We ran rev-vdW-DF2 on a parallel bilayer of MoSi2N4 midway between AbBcBbA BcCaCcB and AbBcBbA CaAbAaC stacking (sites lettered from the bottom, anions in capitals, in an applied vertical field D/ε0, positive upward, atoms held fixed) (remark: not checked against measurements) and found that its energy relative to AbBcBbA BcCaCcB stacking at 2 V/nm is 12.46 meV per unit cell.
When defective SrTiO₃ in the perovskite structure with 1 O vacancy and 1 Ti-site Mg per 8 f.u. (configuration: lowest-energy found, stress: none, space group: Pm, axes: pseudocubic (a ≤ b ≤ c)) is calculated with DFT (LDA) (remark: the same calculation in r2SCAN+rVV10 missed its lab check; the cell is polar, so this may be a frozen ferroelectric's response; omits the quantum motion that keeps real SrTiO3 non-polar), the soft-mode frequency along the a axis is 101 1/cm, the b-axis soft-mode frequency is 101 1/cm, the soft-mode frequency along the c axis is 92 1/cm, the a-axis soft-mode contribution normalized to the a-axis ionic dielectric constant is 0.25, the soft-mode fraction of the ionic dielectric constant along b is 0.27 and the fraction of the c-axis ionic permittivity due to the soft mode is 0.56.
When the gas-phase reaction NbCl4 → NbCl3 + Cl is calculated with ωB97M-V//PBE0-D3(BJ) in PySCF (remark: not checked against measurements), the DH_298 (bond dissociation enthalpy) is 395.4 kJ/mol.
When wurtzite GaN with B on 4.17% of the cation sites ((0001) film at +3% biaxial strain, one quasi-random Ga46B2N48 cell, lowest unconstrained path found for polarization reversal in 48 formula units) is calculated with DFT (LDA) (remark: not checked against measurements), the switching barrier Eb is 100.6 meV per formula unit.
When the solution-phase process SiF₃(CH(SiH₃)₂) + H₂O → SiF₃(OH) + SiH₃(CH₂SiH₃) (solvent: water) (solutes in molecular (undissociated) form, 1 M in pure water, implicit solvation only) is calculated with ωB97M-V/SMD//B3LYP-D4 (remark: checked against only a few measurements), the free energy of reaction ΔGr (T = 25 °C) is -83.0 kJ/mol and the ΔE_elec of reaction is -66.2 kJ/mol.
We ran r2SCAN+rVV10 on the SnSe₂(1L)/In₂S₃(1L) stack (polar In₂S₃, α-In₂Se₃ prototype) (1×1 SnSe₂ overlayer on the sixfold side of a 1×1 polar layer strained to match it, polarization directed away from the overlayer) (remark: not checked against measurements) and found that its Ev relative to the top-surface vacuum level (maximum at k = 0.25 × ΓM from Γ) is -6.345 eV, its layer-projected weight of the valence band maximum (VBM) on layer 1 from the bottom is 0.00 %, its layer-projected weight of the valence band maximum (VBM) on layer 2 from the bottom is 100 %, its E_CBM(Γ) − E_vac (top side) is -5.621 eV, its layer 1 contribution to the CBM (layers counted from the bottom) is 96 % and its layer 2 contribution to the CBM (layers counted from the bottom) is 4 %.
When a Si_3≡Si• defect near the interface of the HfO₂/SiO₂/Si(001) stack (0.6 Å into the Si from interface 4, the lower (001) face of Si against SiO2, total charge 0, reaction: Si-F + H2O → Si-OH + HF) is calculated with HISS + transition-state theory with a kT/h prefactor (remark: one path at one site in one model; not checked against measurements), the log10 of the ZPE-corrected forward rate constant in s⁻¹ at 125 °C is -4.5, the log10 of the ZPE-corrected forward rate constant in s⁻¹ at 400 °C is 2.8, the log10 k_−1 (k_−1 in s⁻¹, reverse step, ZPE-corrected) at 125 °C is -0.6 and the log10 k_−1 (k_−1 in s⁻¹, reverse step, ZPE-corrected) at 400 °C is 5.2.
We ran optB88-vdW//rev-vdW-DF2 on SiCl₂OCH₃ surface species on a NbSi₂(10-12) slab with silicon termination (remark: the same calculation in rev-vdW-DF2 missed its lab check) and found that its formation energy referenced to gas-phase CH₄, H₂O, SiH₄, HCl and H₂ is -2.79 eV.
We ran rev-vdW-DF2 on the reaction CH2CHCHCH2O* → CH2CHCHCH2* + O* on Ru(0001) (remark: this method missed its lab check) and found that its activation barrier relative to the adsorbed reactant is 0.67 eV.
When an O atom (bonded to 2 In, 1 Ga and 1 Zn; 3.91 Å from the defect) at an O vacancy (charge +2; the missing O was bonded to 1 In and 3 Zn; nearest metals Zn at 2.2 Å, In at 2.3 Å, Zn at 2.5 Å, Zn at 2.5 Å and Zn at 3.4 Å) in amorphous multicomponent oxide with In, Ga and Zn cations in a mole ratio of 3:1:2 is calculated with DFT (r2SCAN) (remark: not checked against measurements; a learned potential made the glass; without the cell's charged background, about 0.2 eV higher per unit of positive charge; with the core hole its sign may differ), the initial-state O 1s binding energy relative to the average for oxygen in the defect-free film is 0.13 eV and the initial-state ΔBE(O 1s) vs. the same atom without the defect is 0.06 eV.
When the band of the O-H stretch of OH bonded to two Al (the higher in wavenumber of 2 such; 3 modes per cell) at the reacting site before the step O-H* + SiMe3(NMe2) → O-SiMe3* + HNMe2 on hydroxylated α-Al₂O₃(0001) surface with 15.3 bridging OH groups per nm² (supercell cross-section 1.4 nm²) is calculated with DFT (PBEsol) (remark: not checked against measurements), the infrared intensity I⊥ (per cell, field perpendicular to the surface plane) is 35 km/mol.
We ran r2SCAN+rVV10 on charge-compensated Mg-doped tetragonal ZrO₂ (P42/nmc) with Mg on 3.12% of cation sites and vacancies on 1.56% of O sites (epitaxially strained to the (001) plane of the polar phase at -2% biaxial strain, in its own lowest-energy orientation, single Zr₃₁MgO₆₃ SQS) (remark: not checked against measurements) and found that its orientationally averaged ε∞ is 5.05.
When an As atom occupying a Mg lattice site (AsMg) in rutile magnesium difluoride in No. 136 is calculated with r2SCAN with HSE06 band edges (remark: such peaks were too low in GaN), the PL peak position for radiative hole capture by the 0 charge state is 3.86 eV.
When substrate-free 1L h-BN with one adsorbed Ni atom is calculated with r2SCAN+rVV10 (remark: such values missed their lab check), the (+/0) CTL above the VBM is 0.95 eV, the ε(+1/0) vs. vacuum is -5.09 eV, the acceptor ionization energy (0/-) is 4.11 eV and the ε(0/-1) vs. vacuum is -1.93 eV.
We ran RPBE//rev-vdW-DF2 on Al(C₂H₅) surface species on an Al₃Ti(110) slab with aluminum termination (remark: the same calculation in rev-vdW-DF2 missed its lab check) and found that its formation energy E_f with respect to solid aluminum and gaseous CH₄ and H₂ is 1.18 eV.
We ran HSE06 on r2SCAN geometries on a Zn atom (bonded to 4 O; 3.94 Å from the defect) at interstitial H (charge -1; as a hydroxyl; nearest metals Zn at 2.4 Å, Ga at 2.5 Å, Ga at 2.7 Å, Zn at 2.9 Å and Zn at 2.9 Å) in InGaZnO₄ (amorphous) (remark: such values missed their lab check; a learned potential made the glass; it may ionize in a larger cell; metals trap two of the electrons, and in HSE06 such forms are almost never as stable as charge +1) and found that its ⁶⁷Zn NQCC (C_Q) is 21.0 MHz.
When CH adsorbate on PtSi(011) with Si termination, indexed with axes b < a < c is calculated with optB88-vdW//rev-vdW-DF2 (remark: the same calculation in rev-vdW-DF2 missed its lab check; the surface itself rearranges), the formation energy relative to CH₄(g) and H₂(g) is 2.01 eV.
We ran rev-vdW-DF2 on the band of the skeletal bend at C bonded to Mo and O (mixed with the skeletal bend at Mo bonded to five C and O; the highest in wavenumber of 4 such; 2 modes per cell) at the reacting site after the step Mo(CO)6 → Mo(CO)5* + CO on α-cristobalite SiO₂(101) with a single-silanol density of 4.9 nm⁻² (supercell cross-section 1.6 nm²) (remark: not checked against measurements; the product may have lower forms) and found that its infrared intensity I⊥ (per cell, field perpendicular to the surface plane) is 11 km/mol.
When CH₃C(O)CHCHCHCH* + O* -> CH₃C(O)CHCHCHC* + OH* on Rh (211) is calculated with RPBE//rev-vdW-DF2, the activation energy relative to the separately adsorbed reactants is 0.72 eV.
We ran r2SCAN on HSE06 geometries on Sb on Si's site in beta-Si3N4 in P63/m (charge 0, spin 1/2, about Cs symmetry, nucleus: Si with 4 N at 1.70 to 1.73 Å, 3.23 Å from the atom with the most spin) (remark: this charge is never the stable one) and found that its spin density integrated over the atom's Voronoi cell is 0.006 electrons.
When wurtzite AlN with Zr on 12.5% of the cation sites and compensating vacancies on 4.17% of the cation sites (stress-free, one quasi-random Al40Zr6N48 cell) is calculated with DFT (r2SCAN), the c-axis longitudinal speed of sound under open-circuit conditions is 9.28 km s⁻¹.
When an O atom (bonded to 1 In and 2 Zn; 3.29 Å from the defect) at interstitial H (charge -1; as H on metal; nearest metals Zn at 1.6 Å, In at 2.1 Å, Ga at 2.7 Å, In at 2.8 Å and In at 3.3 Å) in amorphous multicomponent oxide with In, Ga and Zn cations in a mole ratio of 2:2:1 is calculated with LAK on r2SCAN geometries (remark: such values missed their lab check; a learned potential made the glass; usually not the lowest form at this charge; includes a lasting rearrangement of the glass), the ¹⁷O NMR quadrupolar coupling parameter C_Q is 3.69 MHz.
When one Sn atom filling a single Co vacancy 0.2 Å beneath the Al/Co-terminated (110) facet of CoAl (Sn shifts off the site during geometry optimization) is calculated with BEEF-vdW on rescaled rev-vdW-DF2 geometries (remark: the same calculation in rev-vdW-DF2 missed its lab check on pure metals; metastable, as the impurity lies lower away from the site), the substitution energy (Sn taken from solid α-Sn, Co returned to ferromagnetic solid Co) is 0.10 eV and the ΔE_seg (this site minus the equivalent site at 4.1 Å depth) is -3.94 eV.
We ran PBE0-D3(BJ)//ωB97X-D3(BJ) on the gas-phase DEA reaction HfHF + e⁻ → HfF⁻ + H (remark: not checked against measurements) and found that its thermodynamic energy threshold E_thr at 0 K is 2.44 eV.